Compound	Symmetry	Case	Functional	Remark	Result
Ca6TaO8	Fm-3m	Sb substituting for Ca, 8.33% Sb	BEEF-vdW	-	DOS near EF (about ±0.4 eV) 0.076 states/eV per atom
Ni₂Zr₂GeSb	Fdd2	zirconium-site hafnium, 1 of 8 replaced	optB88-vdW	-	DOS near EF (about ±0.4 eV) 0.407 states/eV per atom
CoCu3Al6	P3m1	Hg substituting for Al (site 6 of 6), 1 in 18	AM05	-	DOS near EF (about ±0.4 eV) 0.220 states/eV per atom
In₃Pd₇	C2/m	neutral palladium on the indium site (next to 12 Pd), simulation box of 30 atoms	HISS	-	DOS near EF (about ±0.4 eV) 0.252 states/eV per atom
WNb₅C₂N₄	P3m1	nitrogen-site boron (site 4 of 4), 1 of 16 replaced	DFT-r2SCAN	-	DOS near EF (about ±0.4 eV) 0.339 states/eV per atom
CuPd₃Y₄	Pmm2	-	DFT-r2SCAN	-	DOS near EF (about ±0.4 eV) 0.647 states/eV per atom
GaIn₃Te₄	Cmmm	gallium-site lead, 1 of 4 replaced	vdW-DF2	-	DOS near EF (about ±0.4 eV) 0.440 states/eV per atom
CoIrZrMg	F4̄3m	cobalt-site platinum, 1 of 8 replaced	DFT-PBEsol	-	DOS near EF (about ±0.4 eV) 0.450 states/eV per atom; spin polarization P close to the Fermi level 5.01 %; largest atomic spin magnetic moment 0.713 μ_B
AuV	P4/nmm	-	MS-PBEl	-	DOS near EF (about ±0.4 eV) 1.018 states/eV per atom
IrCo3Ag3Cu	P-4m2	-	DFT-r2SCAN	-	DOS near EF (about ±0.4 eV) 0.682 states/eV per atom; spin polarization P close to the Fermi level -61.73 %; largest atomic spin magnetic moment 2.094 μ_B
Sn₆Ge₅Si	P3m1	neutral tin monovacancy (site 6 of 6), simulation box of 36 atoms	DFT-HSE06	-	DOS near EF (about ±0.4 eV) 0.170 states/eV per atom
YAg5	F-43m	neutral Y vacancy, 24-atom cell	vdW-DF-cx	-	DOS near EF (about ±0.4 eV) 0.473 states/eV per atom
InAlRu₂LaB	P4mm	-	DFT-r2SCAN	-	DOS near EF (about ±0.4 eV) 0.369 states/eV per atom; E_mix (ref. LaRu₂Al₂B and LaRu₂In₂B, both P4/mmm) -23.47 meV per atom
AuPt₃La₄	Pm3̄m	-	TASK	-	DOS near EF (about ±0.4 eV) 0.437 states/eV per atom
Zr5Ag	P4/mmm	neutral Zr vacancy (site 1 of 3), 24-atom cell	DFT-PBEsol	-	DOS near EF (about ±0.4 eV) 1.074 states/eV per atom
Fe₄ZrHf₃	P4/mmm	iron-site osmium (next to 4 Hf and 4 Zr), 1 of 16 replaced	DFT-HSE06	-	DOS near EF (about ±0.4 eV) 0.136 states/eV per atom
Mn₂NbHf	Fm3̄m	neutral manganese on the hafnium site, simulation box of 32 atoms	DFT-r2SCAN	-	DOS near EF (about ±0.4 eV) 0.761 states/eV per atom; spin polarization P close to the Fermi level -54.83 %; largest atomic spin magnetic moment 3.854 μ_B
Zr₃HfN₂	Cmmm	hafnium-site tin, 1 of 4 replaced	DFT-PBEsol	-	DOS near EF (about ±0.4 eV) 0.492 states/eV per atom
L12 Al₃Ti	-	aluminum-site molybdenum, 1 of 24 replaced	DFT (LDA)	-	DOS near EF (about ±0.4 eV) 0.515 states/eV per atom
W₇Nb	R3̄m	-	DFT-PBEsol	-	DOS near EF (about ±0.4 eV) 0.420 states/eV per atom
ZnPdTi₂	I4/mmm	titanium-site zirconium, 1 of 18 replaced	DFT-PBEsol	-	DOS near EF (about ±0.4 eV) 1.091 states/eV per atom
SnGe	P-1	-	HSEsol	-	DOS near EF (about ±0.4 eV) 0.030 states/eV per atom
A15 Nb3Ge	Pm-3n	Ir substituting for Ge, 25% Ir	MN12-L	-	DOS near EF (about ±0.4 eV) 0.879 states/eV per atom
Ir₂NpSi₂	P4/nmm	neutral iridium monovacancy (5-fold site), simulation box of 40 atoms	DFT-r2SCAN	not the ground state	DOS near EF (about ±0.4 eV) 0.712 states/eV per atom; spin polarization P close to the Fermi level 39.49 %; net spin magnetization integrated over the cell 29.92 μ_B; largest atomic spin magnetic moment 3.670 μ_B